DFT results

When γ-Cu2V2O7 is calculated with r2SCAN+U, the density is 4.22 g/cm³ and the energy above competing phases is 6 meV/atom. Measurements on Cu2V2O7 (β (ziesite), C2/c) find a density of 3.86 g/cm³ (measured specific gravity, synthetic).
We ran r²SCAN on KW2SbO8 [P1, No. 1] and found that its calculated band gap is 3.73 eV.
When Sc3Ru3RhSn [R-3m] is calculated with r²SCAN, the net magnetic moment is 0.00 μB/atom.
When YGeTe3 [Cmc2_1, No. 36] is calculated with r2SCAN+rVV10, the formation energy is -0.87 eV/atom.
When the (11-26) surface plane of P2Te2S [R-3m, No. 166] is calculated with r2SCAN+rVV10 (remark: perhaps lowered by a distortion), the surface energy is 0.22 J/m2.
We ran r²SCAN on RaBa2SrCe4As8 [C2/m, No. 12] and found that its net magnetic moment is 0.00 μB/atom.
We ran r²SCAN on NbOsSn [F-43m, No. 216] and found that its bulk modulus is 182 GPa.
We ran r²SCAN on LaFeC2 [Amm2, No. 38] and found that its volume is 14.3 Å³/atom.
We ran r²SCAN on the (112) surface plane of ThNi2Si2 [I4/mmm, No. 139] (spin-restricted) and found that its work function is 4.06 eV.
We ran phonons at Γ and the response to a field (r2SCAN) on KBaBi [Pnma, No. 62] (temperature: 600, bands: hse06, carriers: electrons, doping: 19) and found that its static permittivity, as AMSET was given it is 17.1 and its polar phonon's effective energy is 11 meV.
When BeCr2S4 [Fd-3m, No. 227] (temperature: 300) is calculated with HSE, the share of the heat-carrying phonons' scattering that is by four-phonon collisions at 300 K by the Boltzmann equation in HSE06 is 6.2 % and the free path beyond which half of the heat is carried at 300 K by the Boltzmann equation in HSE06 is 229.4 nm.
We ran r²SCAN on Cu3ZnTe4 [I-42m] and found that its density is 6.18 g/cm³, its energy above competing phases is 48 meV/atom, its cohesive energy is 2.94 eV/atom and its states at Fermi level is 0.64 per eV per atom.